DFT results

crystal, symmetry, case, theory, result
CaLaNiO₄, "I4mm, tetragonal", -, r2SCAN+U, volume 12.4 Å³/atom
ottemannite Sn₂S₃, "Pnma, orthorhombic", start: r²SCAN, G0W0@r2SCAN, least direct gap by G0W0 from r2SCAN 1.56 eV; excess of the least direct gap over the band gap by G0W0 from r2SCAN 0.10 eV
Hf₂CN, "Fd3̄m, cubic", -, r²SCAN, formation energy -1.56 eV/atom
LiScTiO4, Cm, -, r²SCAN, density 3.58 g/cm³; energy above competing phases 65 meV/atom; cohesive energy 6.35 eV/atom
thortveitite-type Mg₂As₂O₇, -, -, HSE06, formation energy -1.94 eV/atom
Sc₆UO₁₂, "R3̄, rhombohedral", -, r²SCAN, magnetic moment 0.00 μB/atom
AlTiTaO₆, "P4₂nm, tetragonal", -, r²SCAN, formation energy -3.22 eV/atom
LiCrTaO₆, "P4̄2₁m, tetragonal", -, r²SCAN, formation energy -2.29 eV/atom